InGaZnO4 (amorphous, quench rate = 270 K/ps), O atom (bonded to 1 In, 1 Ga and 1 Zn; 3.74 Å from the defect) at interstitial H (charge +1; as a hydroxyl; nearest metals Ga at 2.4 Å, Ga at 2.6 Å, In at 2.7 Å, In at 2.8 Å and Ga at 2.9 Å) / r²SCAN (remark: such values missed their lab check; a learned potential made the glass) / nuclear quadrupole coupling constant C_Q of ¹⁷O 5.59 MHz / electric field gradient asymmetry parameter 0.35